When FE-phase HfO2 (Pca21) with [Al] = 12.5% of cation sites, compensating [V_O] = 3.12% of O sites and the dopants filling consecutive cation c-planes one by one (stress-free conditions, Hf28Al4O62 computational cell, 32 formula units reversing polarization by the lowest-barrier unconstrained path located) is calculated with r²SCAN+rVV10, the VTS per cation is 32.96 Å^3 and the calculated Eg (at the transition state) is 4.51 eV. We ran HSE06-D3(BJ)//r²SCAN+rVV10 on the reaction O-H* + WF6 → O-WF5* + HF at a full inhibitor layer of bis(dimethylamino)dimethylsilane (bound by SiMe2(NMe2)2 + H* → SiC4H12N* + C2H7N; 2.1 per nm²) on non-crystalline SiO2 with 4.1 surface OH groups per square nanometer (1.45 nm² supercell) (remark: not checked against measurements; one patch of a glass that a learned potential made; the slab has a lower form) and found that its energy of the transition state with respect to the separated reactants is 0.91 eV, its energy barrier with respect to the adsorbed state is 1.37 eV, its TS energy on the inhibited surface relative to that on the uninhibited surface, each at its best site is 0.83 eV, its ΔEr for forming the adsorbed products from the non-interacting reactants is 0.29 eV and its reaction energy from the separated reactants to the separated products is 0.33 eV. When the reaction C6H6N* + H* → aniline at a full inhibitor layer of aniline (bound by aniline + OH* → C6H6N* + H2O; 4.3 per nm²) on non-crystalline InGaZnO4 with 6.9 surface OH groups per square nanometer (1.16 nm² supercell) is calculated with r²SCAN+rVV10 (remark: one patch of a glass that a learned potential made; the slab has a lower form), the H–N separation at the saddle point for the bond that forms is 1.34 Å, the dTS(O–H) of the bond cleaved in the reaction is 1.22 Å, the shorter of the two scissile nitrogen–zinc bond distances at the transition state is 1.97 Å, the nitrogen–zinc distance in the transition state for the longer of the two such bonds broken in the reaction is 3.07 Å, the lower limit of the transition-state imaginary frequency is 1022 1/cm and the ZPE contribution to the barrier height is -0.13 eV. We ran RPBE on interstitial O at the asymmetric 53° grain boundary (12 -10 -2 3)/(-4 -6 10 13) in hcp Ru (site ranked 1 of 161 from the most stable by a learned potential, 0.77 solute atoms per nm²) (remark: not checked against measurements) and found that its segregation energy relative to the most stable bulk Ru site (negative = bound) is -2.38 eV. When vacancy-mediated Au diffusion in RuAl [Pm-3m] (on the Ru sublattice, in a pair with one Ru vacancy) is calculated with optB86b-vdW on r²SCAN geometries (remark: the same calculation in r2SCAN missed its lab check; an upper bound), the Q at fixed vacancy concentration is 2.17 eV. When the reaction Zr(CH3)* + F* + CH4(g) → Zr(CH3)2* + HF(g) at the added Zr atom (originally bonded to 6 F) on β-ZrF4(100) with one added ZrF4 unit (1.54 nm² cell) is calculated with r²SCAN+rVV10 (remark: not checked against measurements), the reaction energy of the ligand's uptake is 2.42 eV. We ran r²SCAN+rVV10 on the reaction Si-H* + SiH3Me → Si-SiH2Me* + H2 (SiH3Me = methylsilane) on dimerized Si(100)-(2×1) surface saturated with one H atom per dimer atom (1.18 nm² supercell) and found that its length of the new Si-Si bond in the product is 2.35 Å. When a Si atom (in F3Si; bonded to 3 F, and to O of the surface) of reacted SiF4 (split into F3Si (on Hf and O) and F (on Hf)) on clean m-HfO2(-111) (areal coverage of 0.76 per square nanometer) is calculated with r²SCAN+rVV10 (remark: other products may be lower), the smallest bond length d(Si–F) is 1.56 Å, the longest Si-F bond distance is 1.61 Å, the Si–O bond length to the surface is 1.60 Å and the height above the topmost non-hydrogen atom of the adsorbate-free surface is 1.4 Å. We ran optB88-vdW//rev-vdW-DF2 on Si2H6(ads) → SiH3SiH2(ads) + H(ads) on Mo(110) at a Cl precoverage of 5.3 nm⁻² (surface cell area 1.12 nm²) (remark: the same calculation in rev-vdW-DF2 missed its lab check on clean surfaces' barriers; the top lies below the separated reactants or products) and found that its transition-state energy relative to the gas-phase reactant is -2.30 eV. When the N site occupied by O in a stack of amorphous HfO2 between two TaN(001) contacts (located in the electrode at a distance of 4.5 Å from interface #1, CN = 6 (Ta), areal concentration 8.0×10¹³ cm⁻²) is calculated with DFT (r2SCAN) (remark: one site in one model; not checked against measurements), the defect formation energy, EF set by the metal electrode, μ from the total energies of the O2 and N2 molecules is -0.89 eV. We ran DD-PBE0 on one added water molecule (whole or as two hydroxyls) in amorphous In-Ga oxide (In:Ga = 1:2) (Fermi level at the conduction band minimum, against water vapour) (remark: a learned potential made the glass; not checked against measurements, and a related check on crystals missed; without dispersion) and found that its standard deviation over sites beside voids of the formation energy (charge 0, as two hydroxyls) is 0.50 eV and its standard deviation over sites beside voids of the formation energy (charge 0, as a whole molecule) is 0.32 eV. We ran optB88-vdW//r²SCAN+rVV10 on the reaction phenol → C6H5O* + H* (by C-H scission, on the surface's metal atoms) on pristine TiN(100) (1.16 nm² supercell) (remark: not checked against measurements) and found that its annealed-surface reaction energy, separated reactants to adsorbed products is -0.28 eV. We ran scalar-relativistic r²SCAN on an isolated neutral Al–Zr atom pair (different orbitals for different spins, lowest state found) and found that its net number of unpaired spins at a separation of 1.8 Å is 1, its net number of unpaired spins at a separation of 2 Å is 1, its net number of unpaired spins at a separation of 2.2 Å is 5 and its net number of unpaired spins at a separation of 2.4 Å is 5. We ran r²SCAN on HSE06 geometries on a vacancy of O next to a vacancy of Zr in monoclinic ZrO2 [P21/c] (charge -1, spin 1/2, on the O site with 3 Zr at a mean 2.09 Å, about C1 symmetry, nucleus: Zr with 7 O at 2.05 to 2.27 Å, 4.63 Å from the atom with the most spin) (remark: this charge is never the stable one; the isotropic part lacks core polarization; in a test radical the isotropic part was over 25% off the all-electron value) and found that its b(⁹¹Zr) (axial hf coupling, A∥ = a + 2b) is -0.99 MHz. We ran detailed balance with unit sticking on r²SCAN+rVV10//rev-vdW-DF2 on NH3 adsorbed on the Rh(211) surface (remark: the same calculation in rev-vdW-DF2 missed its lab check on binding energies; the slab's lower magnetic state isn't used) and found that its log10 of the rate constant for desorption in s⁻¹ at 200 °C is 1.7, its log10 of the rate constant for desorption in s⁻¹ at 300 °C is 3.9 and its log10 of the rate constant for desorption in s⁻¹ at 400 °C is 5.5. We ran r²SCAN+rVV10 on the reaction SiH3CH3(g) → SiH2CH3* + H* (dissociative adsorption) at two bonded surface atoms (bare Ge and bare Ge) on H/Si(110) surface, H-covered everywhere but the reaction site (1.25 nm² surface cell) (remark: not checked against measurements) and found that its reactant adsorption energy (negative if bound) is -0.44 eV and its product energy referenced to the separated reactants is -1.79 eV.